Calculated properties

We ran DFT-PBEsol on Sc2Mg (Cmcm) and found that its atomic volume is 23.0 A^3/atom.

When CaGa₂S₂Te₂ (#5) is calculated with DFT (LDA), the reciprocal of the direction-averaged inverse hole effective mass is 0.374 m₀, the Hill shear modulus is 14.83 GPa, the Young's modulus E in the Hill approximation is 39.00 GPa, the Poisson's ratio from the Hill-averaged bulk and shear moduli is 0.315 and the polycrystalline longitudinal sound velocity is 3.550 km s⁻¹.

When NbRuCu₂ (#123) (using the NbRuIr₂ cell parameters) is calculated with SCAN, the average DOS within approximately ±0.2 eV of the Fermi level is 0.626 states/eV per atom and the Fermi velocity averaged over the Fermi surface is 3.713 10⁵ m/s.

When AuLiF6 (R-3) (on the lattice of AuAgF6) is calculated with PBE0, the computed band gap is 4.88 eV.

When hcp zirconium is calculated with DFT-r2SCAN, the unit-cell edge length a is 3.241 Å, the c lattice constant is 5.167 Å, the theoretical density is 6.444 g/cc, the avg. NN distance r_NN is 3.190 Å, the distance from zirconium to the closest atom in its first coordination shell is 3.190 Å and the d_max from Zr to its first coordination shell is 3.241 Å. Measurements on Zr (P63/mmc) find a = 3.231, c = 5.146 Å (α, hexagonal) and a density of 6.57 g/cm³ (hcp, 293 K).

We ran DFT-PBEsol on beta-gallium oxide (#12) (-1% biaxial strain parallel to (001)) and found that its lowest ω_opt(Γ) (< 0 if imaginary) is 106.3 cm-1, its orientationally averaged electronic relative permittivity ε_r,∞ is 4.159 and its orientationally averaged refractive index in the long-wavelength limit is 2.039. In experiments on unstrained Ga2O3 (C2/m), the refractive index is 1.93. In experiments on unstrained Ga2O3 (β, C2/m), the electronic permittivity is 3.6.

We ran DFT (LDA) on Ca₂TeBr₂ (#12) and found that its computed band gap is 2.40 eV.

We ran DFT-HSE06 on ordered YMn₂Sn₀.₅Si₁.₅ (#38) (remark: doubtful) and found that its formation energy per atom is -0.48 eV atom⁻¹.

When HfSSe (#31) is calculated with rVV10, the atomic volume is 24.6 A^3/atom.

We ran DFT-PBEsol on SrIrRhS6 (P312) and found that its elastic stiffness coefficient c33 is 60.35 GPa, its elastic stiffness coefficient c44 is 18.57 GPa, its Poisson's ratio from the Hill-averaged bulk and shear moduli is 0.392, its polycrystalline longitudinal sound velocity is 4.280 km s⁻¹, its polycrystalline transverse sound velocity is 1.805 km s⁻¹ and its elastic Debye temperature θ_D is 224.8 K.

When ordered Ca₄Sn₀.₅Ge₀.₅P (#139) is calculated with DFT-HSE06, the atomic volume is 29.9 A^3/atom.

When MnZnSe₂ (#115) is calculated with r2SCAN+rVV10 (remark: not the ground state; without LO-TO splitting), the highest Γ-point phonon frequency is 233 cm-1.

We ran DFT-PBEsol on ordered K₀.₅Na₀.₅InBr₂ (#10) and found that its lowest ω_opt(Γ) (< 0 if imaginary) is 27.44 cm-1, its orientationally averaged electronic relative permittivity ε_r,∞ is 4.046 and its orientationally averaged refractive index in the long-wavelength limit is 2.011.

We ran DFT-r2SCAN on SrAg₂Ga (#166) and found that its average DOS within approximately ±0.2 eV of the Fermi level is 0.469 states/eV per atom and its Fermi velocity averaged over the Fermi surface is 7.044 10⁵ m/s.

When ScInS₂ (#166) is calculated with MS-PBEl, the reciprocal of the direction-averaged inverse hole effective mass is 0.303 m₀.

We ran DFT-HSE06 on PbCdSnS3 (P3m1) (+1.5% biaxial strain in the (0001) plane) and found that its computed band gap is 0.91 eV.

When rutile GeO2 (P42/mnm) is calculated with DFT-HSE06, the computed band gap is 3.85 eV. In the lab, GeO2 (P42/mnm) shows a band gap of 4.68 eV (rutile).

We ran DFT-r2SCAN on BaCuGe (#194) and found that its average DOS within approximately ±0.2 eV of the Fermi level is 0.685 states/eV per atom, its unscreened plasma energy averaged over polarisation directions is 4.375 eV, its in-plane Drude plasma frequency is 5.169 eV, its Drude plasma frequency for light polarized along c is 1.995 eV, its directionally averaged resistivity–mean free path product is 15.02 10⁻¹⁶ Ω m² and its ρλ perpendicular to the c-axis is 11.39 10⁻¹⁶ Ω m².

When Mg₂TiCd (#123) is calculated with DFT-PBEsol (remark: not the ground state), the lowest ω_opt(Γ) (< 0 if imaginary) is 139.1 cm-1.

We ran DFT-HSE06 on Cu₂CdSnS₂Se₂ (#5) (-0.75% biaxial strain parallel to (001)) and found that its atomic volume is 23.0 A^3/atom.

We ran DSH on H₂Sn₂SOI₂ (#8) and found that its computed band gap is 2.79 eV.

We ran Hartree-Fock on RbPt₂Se₃ (#166) (remark: doubtful: it relaxed to a cell whose proportions differ from the given one's by over 8%) and found that its atomic volume is 29.6 A^3/atom.

When ordered In₀.₅Ga₀.₅VO₄ (#12) is calculated with DFT-PBEsol, the atomic volume is 12.5 A^3/atom.

We ran GAM on ZrPd₂Zn (#194) and found that its computed band gap is 0.00 eV.